crystal & space group & case & method & remark & result \\
\hline
Co2Al2Sn & P-3m1 & - & LAK & doubtful: it includes the strain energy of another functional's geometry & ΔH$_{f}$ 0.0 eV per atom \\
rutile MoO$_{2}$ & - & +1.5% biaxial strain in the (110) plane & TM & - & density of states within about 0.2 eV of the Fermi energy 0.222 states/eV per atom; spin polarisation in the vicinity of the Fermi level 95.36 %; largest on-site spin moment 1.843 μB \\